crystal	space group	case	theory	remark	result
Al3Lu intermetallic	Pm-3m	pair made of interstitial C and an Al vacancy (C_i–V_Al)	DFT (PBEsol)	not checked against measurements	formation energy relative to that of C's most stable site (extreme Al-rich limit, where a native defect costs no energy) 1.70 eV; formation energy relative to that of C's most stable site (extreme Lu-rich limit, where a native defect costs no energy) 0.77 eV; formation energy relative to that of C's most stable site (chemical potentials midway between their two extremes) 1.23 eV
Al3Y intermetallic	P63/mmc	pair made of interstitial C and an Y vacancy (C_i–V_Y)	DFT (PBEsol)	not checked against measurements; probably only metastable against splitting into two defects	formation energy relative to that of C's most stable site (extreme Al-rich limit, where a native defect costs no energy) 1.44 eV; formation energy relative to that of C's most stable site (extreme Y-rich limit, where a native defect costs no energy) 4.49 eV; formation energy relative to that of C's most stable site (chemical potentials midway between their two extremes) 2.96 eV